hydroxylated m-ZrO2(001) with 7.5 bridging OH per nm², etch step *Zr + *OH + HI(g) → *Zr-I + H2O(g) (HI turning OH into H2O), cell area 1.07 nm² by r2SCAN+rVV10 => vibrational zero-point correction to ΔE‡ with respect to the pre-reaction adsorption complex 0.00 eV, transition-state ZPVE relative to that of the separated reactants 0.03 eV, zero-point vibrational energy (ZPVE) correction to the pre-reaction adsorption energy 0.03 eV, change in zero-point energy from isolated reactants to isolated products 0.06 eV
bixbyite In2O3 in Ia-3, Mo on In's site, charge +1, spin 1, on the In site with 6 O at a mean 2.19 Å, about C2 symmetry, nucleus: O with 1 Mo at 2.01 Å and 3 In at 2.24 to 2.30 Å, 2.01 Å from the atom with the most spin, mean of 2 alike by HSE06 (remark: the sign means little, as η is near 1) => C_Q(¹⁷O) 2.78 MHz, EFG asymmetry parameter η 0.94
Si2H6* → 2 SiH3* on Cl-precovered Rh(211) (5.6 Cl/nm²), supercell area of 1.07 nm² by RPBE//rev-vdW-DF2 (remark: not checked against measurements; an adsorbed state may be short-lived; only a state on top of the layer, and a chemisorbed one may have been missed; it may split as it lands) => reaction energy at infinite separation of the adsorbed species -2.56 eV
germanium, substitutional cobalt impurity, at the measured lattice, charge -2, spin 3/2, about Td symmetry, nucleus: Ge with 4 Ge at 2.44 to 2.46 Å, 10.11 Å from the atom with the most spin, mean of 12 alike by DD-PBE0 on HSE06 geometries (remark: the isotropic part lacks core polarization) => ⁷³Ge isotropic HF parameter a -1.34 MHz, anisotropic ⁷³Ge hyperfine coupling constant b (A∥ = a + 2b) -0.07 MHz
bare, unpassivated NiSi(010) (space group No. 62, Pnma setting, b shortest), O atom (bonded to H and Si, and to Si of the surface) of intact adsorbed SiMe3(OH), coverage = 0.89/nm2 by RPBE ΔSCF on r2SCAN+rVV10 geometries (remark: not checked against measurements; the thin slab distorts; the surface is metastable, as it has a lower form) => core-level O 1s binding-energy shift (relative to O bonded to H and Si in gaseous SiMe3(OH), after adding the adsorbate-free surface's work function) -0.13 eV
rearranged form of bare monoclinic HfO2(001), then modified (added HCl: 5.7 per nm²), recoil ejection of HfCl from the surface, single trajectory, 15.44 eV kick to the whole HfCl group along the outward normal (5 Hf-O and 1 Hf-Cl surface bonds, Hf 2.21 Å below the topmost atom), 1.06 nm² surface cell at 0 K by r2SCAN molecular dynamics (remark: may be off, as the trajectory didn't conserve energy well) => PE gain (t = 14.8 fs) 1.77 eV, PE gain (t = 29.8 fs) 3.27 eV, PE gain (t = 46.3 fs) 4.34 eV, PE gain (t = 65.8 fs) 6.59 eV, PE gain (t = 89.49 fs) 7.41 eV, PE gain (t = 117.97 fs) 9.12 eV
α-quartz SiO2(0001) (bare, siloxane-bridged surface, no silanols), etch step (*O)2SiF2 + HF(g) + H2O(g) → (*O)SiF3 + *OH + H2O(g) (HF breaking the Si-O back bond, with H2O as the proton's relay; once the site has reacted with 2 HF), cell area 1.44 nm² by r2SCAN+rVV10 (remark: so low a frequency is only rough) => transition-state imaginary frequency ν‡ (lower limit) 154 1/cm
monolayer H-MoTe2 on a polar CuBiP2S6 monolayer, √3×√3 on 1×1 cells, rotated by 30°, the polar layer strained to fit, as the polar layer's dipole switches from away from H-MoTe2 to toward it by rev-vdW-DF2 (remark: not checked against measurements; sensitive to the choice of valence shells) => energy change per unit area -0.93 meV/Å^2
interstitial chlorine in amorphous indium zinc oxide (In:Zn = 1:2), site mean by HSE06 (relaxed in HSE06) + transition-state theory with r2SCAN prefactors (remark: a learned potential made the glass; not checked against measurements; a lower hop is often missed; one hop doesn't show how mobile it is) => log₁₀(k/s⁻¹) for the lowest-barrier Cl hop to another site, q = -1, 100 °C -1.8, log₁₀(k/s⁻¹) for the lowest-barrier Cl hop to another site, q = -1, 250 °C 2.2, log₁₀(k/s⁻¹) for the lowest-barrier Cl hop to another site, q = -1, 400 °C 4.5
reaction Co(acac)2(g) + CH3CH2OH(g) → Co(s) + CH3CHO(g) + 4 C2H4(g) + 2 CO2(g), acac: acetylacetonate by rev-vdW-DF2 (remark: this method missed its lab check, putting depositions too far uphill) => electronic energy of reaction 2.88 eV, reaction free energy at 200 °C with each gas at 1 bar -1.28 eV, reaction free energy at 300 °C with each gas at 1 bar -2.06 eV, reaction free energy at 400 °C with each gas at 1 bar -2.83 eV
Ta5N6 in #193, palladium on the nitrogen site by PBEsol on r2SCAN geometries (remark: not checked against measurements) => E_sol(Pd) vs. bulk Pd and N2 3.75 eV
hydroxylated (0001)-oriented α-Al2O3 slab with 5.1 singly coordinated and 5.1 bridging OH groups per nm², N atom (in C6H8N, which has no bond to the surface; bonded to 3 H and C; donating 3 H bonds to O) of reacted aniline (turned into C6H8N (with H from the slab, with no bond to the surface)), coverage = 0.73/nm2 by r2SCAN ΔSCF on r2SCAN+rVV10 geometries (remark: not checked against measurements; other products may be lower) => N 1s core-level shift (CLS) referenced to N bonded to 2 H and C in a free aniline molecule 1.57 eV, initial-state part of the N 1s shift (relative to N bonded to 2 H and C in gaseous aniline) 2.53 eV, final-state (screening) part of the N 1s shift (relative to N bonded to 2 H and C in gaseous aniline) -0.96 eV
4H-carborundum, oxygen on the carbon site complexed with a carbon vacancy, first defect on the hexagonal (h) and second on the cubic (k) C site, net magnetic moment 1 μB when the charge is +1 and 0 μB when it is 0 by HISS (remark: such values missed their lab check) => vertical optical emission energy, conduction band to defect, charge +1 before capture 1.05 eV, Franck-Condon photoionization energy for electron release from charge 0 2.21 eV, vertical transition energy for radiative hole capture, initial charge state 0 1.47 eV, E_abs for hole photoemission to the valence band from q = +1 (vertical) 2.63 eV
monolayer Al2Se3 in the α-In2Se3 structure, uniform polarization reversal at fixed lattice, at the transition state by r2SCAN+rVV10 (remark: not checked against measurements) => smallest Al-Se separation for Al atoms having 6 neighbors 2.42 Å, longest Al–Se contact around Al in 6-fold coordination 3.23 Å
near-interfacial oxygen vacancy in the HfO2/Ge(001) system, 0.2 Å into the amorphous HfO2 from interface 2, the lower (001) face of Ge against HfO2, at a site bonded to 2 Ge + 1 Hf by HSE06 (remark: one site in one model; one charge is only metastable; includes a wider rearrangement of the stack; the carrier is trapped on other atoms nearby; this method missed its lab check) => E(+1/0) − E_V, with E_V of Ge -0.65 eV, distance of the (+1/0) trap level below E_C of Ge 1.32 eV, (+1/0) charge transition level above the VBM of amorphous HfO2 1.13 eV, E_CBM(a-HfO2) − ε(+1/0) 4.42 eV
amorphous oxide with a metal composition of In:Ga:Zn = 3:1:1, O atom (neighbours Ga at 1.93 Å (which has 5 O), In at 2.07 Å (6 O), In at 2.19 Å (6 O)), no defects, quench #7 by r²SCAN (remark: not checked against measurements; a learned potential made the glass) => initial-state O 1s core-level shift (CLS) from the mean O binding energy in the defect-free film -0.67 eV
an extra Mg atom in amorphous Ta75Si25, relaxed from the largest voids, mean over sites by r²SCAN (remark: this method missed its lab check; a learned potential made the glass; other atoms move most in some hops; single hops understate the barrier to diffusion) => min E_m (single hop) 1.04 eV, dissolution energy at the saddle point of the lowest-barrier hop, relative to bulk Mg 3.52 eV
the aqueous cleavage of the Si-O bond of Si(NH2)3-OSiH3 (a cluster model of silicon oxynitride) by HO2⁻ (keeping its O-O bond), 3 further explicit waters, etchant at 1 mol/L, associative path by LC-ωPBE-D3(BJ)/SMD//B3LYP-D4 (remark: this method missed its lab check) => G(INT3, adduct) − G(separated reactants) at 25 °C 16.0 kJ mol⁻¹, TS4 Gibbs energy ΔG referenced to the separate reactants at 25 °C (Si–O bond rupture) 57.4 kJ mol⁻¹, G(product complex) − G(separated reactants) at 25 °C 5.6 kJ mol⁻¹
gallium monophosphide, phosphorus vacancy complexed with an interstitial hydrogen atom, charge -1, spin 1/2, about Cs symmetry, nucleus: Ga with 4 P at 2.36 to 2.37 Å, 3.96 Å from the atom with the most spin, mean of 2 alike by PBEsol on HSE06 geometries (remark: the isotropic part lacks core polarization) => Fermi contact term for ⁶⁹Ga 104 MHz, dipolar hyperfine coupling T(⁶⁹Ga) (A∥ = A_iso + 2T) 4.65 MHz
wurtzite AlN in P63mc, Ca on Al's site, charge 0, spin 1/2, about Cs symmetry, nucleus: Al with 4 N at 1.86 to 1.94 Å, 1.94 Å from the atom with the most spin by DD-PBE0 on HSE06 geometries (remark: the isotropic part lacks core polarization) => isotropic ²⁷Al HFCC -21.4 MHz, ²⁷Al anisotropic hyperfine constant b (A∥ = a + 2b) 0.93 MHz
reaction SiH4* → SiH3* + H* on Si-terminated IrSi(011) (axes b < a < c) precovered with 2.5 CH2CHCH2 per nm², supercell area of 1.57 nm² by rev-vdW-DF2 => transition-state Si–H bond length for the bond being broken 1.61 Å, ν_imag of the transition state (magnitude, slab frozen) 53 1/cm, q_Bader(ads) at the TS 0.03 e, ZPE difference between transition state and initial state 0.00 eV
amorphous indium zinc oxide with an atomic In:Zn ratio of 1:5, O atom (bonded to 2 In and 3 Zn; 3.88 Å from the defect) at an O vacancy holding two H (charge 0; as two H on metals; the missing O was bonded to 2 In and 2 Zn; nearest metals Zn at 1.9 Å, In at 2.2 Å, In at 2.5 Å, Zn at 2.7 Å and Zn at 3.6 Å) by HSE06 on r2SCAN geometries (remark: such values missed their lab check; a learned potential made the glass) => electric quadrupole coupling constant C_Q of the O-17 nucleus -1.37 MHz
reaction SiF3-SiH2BH3⁻ + OH⁻ in water that cleaves the Si-Si bond (cluster model of B-doped silicon), associative attack at 1 molar etchant, with 3 more water molecules included explicitly by ωB97M-V/C-PCM//B3LYP-D4 (remark: this method missed its lab check; no saddle was found, so a constrained structure stands in for it; continuum solvation is poor at so high a charge) => ΔG_TS1 referenced to the separate reactants (Si–O bond making and H transfer, T = 25 °C) 45.6 kJ mol⁻¹
Si3H8 adsorbed on Si-terminated MnP-type RhSi(011) (axes b < a < c) precovered with 4.4 CH2CHCH2 per nm², supercell area of 1.58 nm² by rev-vdW-DF2 (remark: this method missed its lab check on clean surfaces) => adsorbate binding energy (negative = attractive) -0.44 eV
amorphous gallium zinc oxide with an atomic Ga:Zn ratio of 5:1, O atom (bonded to 3 Ga and 1 Zn; 3.29 Å from the defect) at an O vacancy (charge +2; the missing O was bonded to 3 Ga; nearest metals Ga at 1.9 Å, Ga at 2.6 Å, Ga at 2.8 Å, Ga at 3.0 Å and Ga at 3.0 Å) by HSE06 on r2SCAN geometries (remark: such values missed their lab check; a learned potential made the glass; includes a lasting rearrangement of the glass) => electric quadrupole coupling constant C_Q of the O-17 nucleus 5.14 MHz
A-type lanthanum sesquioxide, silicon on the lanthanum site complexed with strontium on the lanthanum site, charge 0, C1 but nearly Cs symmetry, atom: the defect's Si, with 4 O as neighbours by r²SCAN => highest local vibrational mode (LVM) frequency with only this atom allowed to move 646 1/cm, second-highest vibrational wavenumber from the single-atom partial Hessian (all other atoms frozen) 638 1/cm, ν̃_E (softest axis, all other atoms fixed) 584 1/cm
amorphous GeS2, reaction S-S + NH3 → S-NH2 + H-S of one molecule with one S-S bond, lowest found in a search over such bonds by r2SCAN on r2SCAN+rVV10 geometries (remark: the same calculation in r2SCAN+rVV10 missed its lab check on reaction energies; a learned potential made the glass) => ΔE_rxn (vs. free molecule + empty glass, negative = favourable) -0.22 eV
GaN (10-10) facet with one Ga–NH2 bond per top Ga and one N–H bond per top N, reaction N-H* + GaCl3 → N-GaCl2* + HCl (first ligand exchange), cell area 0.99 nm² by HSE06-D3(BJ)//r2SCAN+rVV10 => calculated thin-slab band gap including surface states before the reaction 3.57 eV, slab HOMO energy vs. vacuum before reaction -5.72 eV, vacuum-referenced LUMO level of the slab prior to the reaction -2.15 eV, calculated E_gap (thin slab, incl. surface states, after reaction, any gas product removed) 3.58 eV, vacuum-referenced highest occupied level of the reacted slab once any volatile product has desorbed -7.12 eV, slab LUMO energy relative to vacuum after the reaction step (any gaseous product removed) -3.54 eV
amorphous oxide with a metal composition of In:Ga:Zn = 2:1:3, Ga atom (bonded to 4 O; 3.62 Å from the defect) at interstitial H (charge +1; as a hydroxyl; nearest metals In at 2.5 Å, In at 2.7 Å, In at 2.8 Å, Zn at 2.9 Å and Zn at 3.1 Å) by r²SCAN (remark: not checked against measurements; a learned potential made the glass; without the cell's charged background, about 0.2 eV higher per unit of positive charge; with the core hole its sign may differ) => initial-state Ga 1s core-level shift (CLS) from the mean Ga binding energy in the defect-free film 0.05 eV, Ga 1s binding energy shift in the initial-state approximation, relative to the same atom without the defect 0.04 eV
In_Si point defect close to the interface of amorphous SiO2 on amorphous InGaZnO4, layer: amorphous SiO2, distance from interface 1: 1.4 Å, bonded atoms: 4 O by r²SCAN (remark: one site in one model; shallow levels aren't counted) => only stable charge state within the gap of amorphous InGaZnO4 -1 e
diamond (carbon), substitutional boron impurity complexed with a substitutional tin impurity, global-minimum configuration found for each charge state by HSE06 (remark: the pair may not be bound) => charge-state transition level (0/1-) referenced to the VBM 2.47 eV, ∂(ε(0/-1) − E_VBM)/∂P 5 meV/GPa, pressure dependence of the (0/-1) level depth below E_C, d(E_C − E_T)/dP 1 meV/GPa
amorphous Ga-Zn oxide (Ga:Zn = 1:1), Zn atom (bonded to 4 O; 3.89 Å from the defect) at an O vacancy holding one H (charge -1; as H on metal; the missing O was bonded to 2 Ga and 1 Zn; nearest metals Ga at 1.2 Å, Ga at 1.8 Å, Zn at 2.1 Å, Ga at 3.4 Å and Ga at 3.7 Å) by LAK on r2SCAN geometries (remark: such values missed their lab check; a learned potential made the glass; metals trap two of the electrons) => QCC C_Q for Zn-67 26.0 MHz